Computed values

| formula | symmetry | theory | result |
|---|---|---|---|
| Li2Hg2TeSe | C2/m | DFT (PBEsol) | calculated smallest direct gap 0.814 eV |
| Sc2InYN4 | Cm | HSE06 hybrid DFT | calculated bandgap 2.03 eV |